DFT results

With HSE, we obtain for P_i in BN (space group F-43m, No. 216) (remark: a lower state may be missing; a further charge may be stable; this method missed its lab check) a lowest stable charge state of -1 e. Calculations on Cu_i in zinc-blende AlSb with HSE (remark: a lower state may be missing; the guest may have taken a host atom's site; a further charge may be stable; this method missed its lab check) yield a lowest stable charge state of -1 e. With DD-RSH-CAM, we obtain for Co_Be in wurtzite BeO (remark: a charge may not be stable; this method missed its lab check) a lowest stable charge state of -3 e. With DD-RSH-CAM, we obtain for B_Hf in ordered Hf0.5Zr0.5O2 (space group P2_1, No. 4) (ordered alloy) (remark: this method missed its lab check) a lowest stable charge state of -1 e. Calculations on Cu_i in α-Al2O3 (space group R-3c, No. 167) with HSE (remark: a further charge may be stable; a lower state may be missing; the carriers may be the host's own; a charge may not be stable; this method missed its lab check) yield a lowest stable charge state of -1 e. Calculations on Si_i in greenockite (CdS) with DD-RSH-CAM (remark: a further charge may be stable; a lower state may be missing; this method missed its lab check) yield a lowest stable charge state of 0.00 e. With DD-RSH-CAM, we obtain for interstitial Ru in monoclinic HfO2 (space group P21/c) (remark: a lower state may be missing; this method missed its lab check) a lowest stable charge state of -2 e. Calculations on Ru_i in bixbyite In2O3 (space group Ia-3, No. 206) with r²SCAN with HSE06 band edges (remark: a lower state may be missing; a further charge may be stable) yield a lowest stable charge state of 0.00 e.